Simulation summary

MFM capacitor at V = 0 (film: Pca21 Hf$_{0.5}$Zr$_{0.5}$O$_2$ (001), both electrodes: RuO$_2$ (100) with O termination), 8 cation planes thick, ordered alloy, rutile RuO2 strained to fit the film, abrupt single-domain model, polarization counted from cubic fluorite, with 1/2 H added for each outermost cation at its top interface, polarized toward the top interface, planes counted from the interface that the polarization points away from
functional: r²SCAN+rVV10
remark: not checked against measurements; an electrode reconstructed
density of states at the Fermi level in cation plane 7: 0.0016 per eV per cation
density of states at the Fermi level in cation plane 8: 0.031 per eV per cation

CH2C(O)CHCC adsorbed on Al-terminated NiAl(100)
functional: rev-vdW-DF2
net Bader charge on the adsorbate: -3.65 e
work function change on adsorption (one adsorbate per 1.0 nm²): -0.07 eV
highest harmonic wavenumber of the adsorbate: 3083 cm-1

gaseous n-C4H10, name: butane
functional: binary-encounter-Bethe (BEB) theory on Hartree-Fock orbitals with an ωB97M-V threshold
remark: not checked against measurements
electron-impact ionization rate coefficient (Maxwellian electrons, kT = 2 eV): 1.3e-16 m³/s
electron-impact ionization rate coefficient (Maxwellian electrons, kT = 3 eV): 1.4e-15 m³/s

a-HfO$_2$/a-In$_3$GaZn$_2$O$_8$ stack, O vacancy with added 2 H (charge +4; 0.7 Å into the amorphous HfO2 from the interface; nearest its centre are O at 0.4 Å, H at 0.7 Å and Zn at 2.0 Å) in a stack
functional: PBEsol on HSE06 geometries
remark: atoms' shifts narrowly missed their lab check; one small model of the interface; includes a wider rearrangement of the stack; the passivant doesn't stay bonded at the defect
initial-state O 1s binding-energy shift caused by the defect (one atom 3.9 Å from the defect's centre): 0.57 eV
initial-state Zn 2p binding-energy shift caused by the defect (one atom 4.0 Å from the defect's centre): 0.67 eV
initial-state O 1s binding-energy shift caused by the defect (one atom 4.0 Å from the defect's centre): 0.51 eV
initial-state O 1s binding-energy shift caused by the defect (one atom 4.1 Å from the defect's centre): 0.62 eV
initial-state Zn 2p binding-energy shift caused by the defect (one atom 4.5 Å from the defect's centre): 0.37 eV
initial-state Hf 4f binding-energy shift caused by the defect (one atom 5.0 Å from the defect's centre): 0.62 eV

reaction 2 Ni(acac)2(g) + 7 Al(CH3)3(g) → Ni2Al3(s) + 4 Al(acac)(CH3)2(g) + 13/4 C2H4(g) + 13/2 CH4(g), acac: acetylacetonate
functional: RPBE//rev-vdW-DF2
remark: this method missed its lab check, putting depositions too far uphill
electronic reaction energy: -12.38 eV
reaction free energy with each gas at 1 bar (200 °C): -13.69 eV
reaction free energy with each gas at 1 bar (300 °C): -13.99 eV
reaction free energy with each gas at 1 bar (400 °C): -14.27 eV

TaBr* → Ta* + Br* on Al-terminated Al$_3$Ta(110) with 9.3 C/nm² precoverage, 1.4 nm² cell
functional: rev-vdW-DF2
remark: this method missed its lab check on clean surfaces' barriers; the layer has a lower arrangement that the search missed; the surface itself rearranges; the search may have missed a lower arrangement of the layer; may include a further rebuilding of the surface
energy of the transition state less that on the clean surface, both relative to the gas: -1.94 eV

HfO2 (Pca21), Mg on Hf's site next to Si on Hf's site, charge -1, spin 1/2, about C1 symmetry, nucleus: Hf with 7 O at 2.03 to 2.44 Å, 2.44 Å from the atom with the most spin
functional: PBEsol on HSE06 geometries
remark: this charge is never the stable one; the electron may be partly the host's own
net spin on the atom (in its Voronoi cell): -0.003 electrons

pristine Ru(0001), band of the symmetric W-F stretch of F bonded to Ru and W (one mode per cell) at the reacting site before the step WF5* → WF4* + F* (earlier: WF6 dissociates at its bond to F), 1.0 nm² cell
functional: PBEsol
remark: not checked against measurements
infrared intensity (per cell, field normal to the surface): 5.2 km/mol

regular As-As bond with an added Cl atom near the Al$_2$O$_3$/As-terminated In$_{0.5}$Ga$_{0.5}$As(001) interface, 1.2 Å into the In0.5Ga0.5As from interface 1, the upper As-terminated (001) face of In0.5Ga0.5As against Al2O3
functional: HSE06
remark: one site in one model; the passivant doesn't stay bonded at the defect
net spin moment (charge state 0): 1 μB
length of the Cl atom's shortest bond, to Al (charge state 0): 2.185 Å
intrinsic atomic orbital (IAO) charge of the Cl atom (charge state 0): -0.30 e
largest Hirshfeld spin of one atom, on As (charge state 0): 0.68 μB

the reaction SiH4* → SiH3* + H* on Si-terminated TaSi2(10-12) precovered with 7.9 CH3 per nm², 1.53 nm² cell
functional: r²SCAN+rVV10//rev-vdW-DF2
remark: the same calculation in rev-vdW-DF2 missed its lab check on clean surfaces' barriers; the layer has a lower arrangement that the search missed; the surface itself rearranges; the layer rearranges into a higher form than its reference, and a lower one may exist
energy of the transition state less that on the clean surface, both relative to the gas: 0.03 eV

interstitial O near the interface of Al2O3 on Ge(001), 0.5 Å into the Ge from interface 2, the lower (001) face of Ge against Al2O3, bonded to 3 Ge at charge 0, bonded to 1 Al + 2 Ge at charge -2
functional: HSE06
remark: one site in one model; one charge is only metastable; includes a wider rearrangement of the stack; the defect moves or rebonds away from this site; not converged with the cell's size; its depth differs with its charge; this method missed its lab check; includes rebonding
mass-weighted displacement ΔQ between the charge states (-1/-2): 15.8 amu^½ Å

thermal ALD of ZrAl3 on Al-terminated D023-ZrAl3(110) from ZrCl4, then Al(N(CH3)2)3, then H2, doses: 10 Pa for 2 s then 100 Pa for 10 s then 100 Pa for 10 s, with 5 s purges
functional: a mean-field microkinetic model on RPBE//rev-vdW-DF2 (worse than guessing on published processes)
remark: this model missed its lab check; saturation is unsure, as dense layers rebuild the surface; growth; the co-reactant alone keeps depositing its own metal
net Al growth per cycle (300 °C): 1.4 atoms/nm²
net Zr growth per cycle (300 °C): 0.48 atoms/nm²

Ga$_2$O$_3$ in the amorphous phase, O atom (bonded to 3 Ga; 3.86 Å from the defect) at an O vacancy holding one H (charge +1; as H on metal; the missing O was bonded to 3 Ga; nearest metals Ga at 1.9 Å, Ga at 2.0 Å, Ga at 2.4 Å, Ga at 2.8 Å and Ga at 3.6 Å)
functional: HSE06 on r²SCAN geometries
remark: such values missed their lab check; a learned potential made the glass
quadrupole coupling C_Q of ¹⁷O: 6.15 MHz

a-InGaZnO$_4$ surface at a coverage of 6.9 OH/nm², band of the bend of OH bonded to Ga and In (the higher in wavenumber of 2 such; one mode per cell) at the reacting site after the step O-H* + O-MoO2Cl* → (O)2MoO2* + HCl (earlier: MoO2Cl2 binds at O-H and loses Cl as HCl), 1.2 nm² cell
functional: PBEsol
remark: not checked against measurements; one small patch, and a learned potential made the glass; the product may have lower forms; rough, from few k-points
infrared intensity (per cell, summed over both in-plane directions): 170 km/mol

alpha-Al$_2$O$_3$ (R-3c), Y$_\text{Al}$–Y$_\text{Al}$ center, charge +2, spin 1, about C1 symmetry, nucleus: Y with 8 O at 2.07 to 2.99 Å, part of the defect, 4.27 Å from the atom with the most spin
functional: r²SCAN on HSE06 geometries
net spin on the atom (in its Voronoi cell): 0.017 electrons

amorphous oxide of Ga and Zn in the atomic ratio 1:2, O atom (bonded to 1 Ga and 3 Zn; 2.21 Å from the defect) at interstitial H (charge -1; as a hydroxyl; nearest metals Ga at 2.4 Å, Ga at 2.6 Å, Zn at 2.6 Å, Zn at 2.8 Å and Zn at 3.0 Å)
functional: r²SCAN
remark: such values missed their lab check; a learned potential made the glass; metals trap two of the electrons, and in HSE06 such forms are almost never as stable as charge +1
quadrupole coupling C_Q of ¹⁷O: -2.55 MHz
field-gradient asymmetry η: 0.76